{"compound": "tetragonal BaMg₂V₂O₈", "space_group": "I4₁/acd, No. 142", "method": "DFT-r2SCAN", "remark": "without LO-TO splitting", "highest zone-center phonon frequency [cm⁻¹]": 937}
{"compound": "Y(CN2)F", "space_group": "Cmcm", "method": "DFT-r2SCAN", "remark": "without LO-TO splitting", "highest zone-center phonon frequency [cm⁻¹]": 2100}